## Ga<sub>2</sub>OY<sub>4</sub> (space group I4/mmm, tetragonal)
r²SCAN results
mass of Al taken up in step 1 relative to initial sample mass: 1.8 %

## Y2MnC4 (space group Ibam)
r²SCAN results
mass of Al taken up in step 1 relative to initial sample mass: 5.8 %